Calculated properties

crystal, case, method, remark, result
bare (0001) face of ruthenium, "reaction HfCp(OMe)3 → Hf(C5H5)(OMe)2* + OMe* (HfCp(OMe)3 = (cyclopentadienyl)trimethoxohafnium) at a full inhibitor layer of acetic acid (bound by AcOH → C2H3O2* + ½ H2; 7.6 per nm²), less one molecule per cell,, 1.57 nm² periodic slab model", r2SCAN+rVV10, "an unconfirmed saddle; the inhibitors move aside, over an unknown barrier", Hf–O distance between the reacting atoms in the transition state 3.02 angstrom; O–Ru distance between the reacting atoms in the transition state 3.28 angstrom
bare (110) face of tungsten, "reaction [C3H7O]* + HfCl4 → Cl* + [C3H7O]HfCl3 at a full inhibitor layer of isopropanol (bound by iPrOH → C3H7O* + ½ H2; 4.0 per nm²), 1.48 nm² periodic slab model", r2SCAN+rVV10, an unconfirmed saddle, Hf–O distance between the reacting atoms in the transition state 3.04 angstrom; Hf–Cl distance between the reacting atoms in the transition state 2.37 angstrom; Cl–W distance between the reacting atoms in the transition state 3.67 angstrom